Computed values

HSE06 gives Ca2MgNSb (P4/mmm) a formation energy of -1.00 eV atom⁻¹.